Simulation summary

| Formula | Symmetry | Case | Theory | Remark | Energy relative to the C2 order with 100% unlike pairs [meV/atom] |
|---|---|---|---|---|---|
| LuScSi2O7 | C2/c | C2 order with 33% unlike pairs | DFT (PBEsol) | doubtful: a label or description may not fit the structure that was computed | 9.074 |
| YScSi2O7 | C2/m | C2 atomic arrangement with 67% mixed pairs | DFT (r2SCAN) | - | 0.974 |
| TeSe | P1 | P1 atomic arrangement with 33% mixed pairs | r2SCAN+D3(BJ) | doubtful: it includes the strain energy of another functional's geometry | 37.58 |
| selenium monosulfide | P1 | P1 atomic arrangement with 67% mixed pairs | optB86b-vdW | doubtful: it includes the strain energy of another functional's geometry | -10.73 |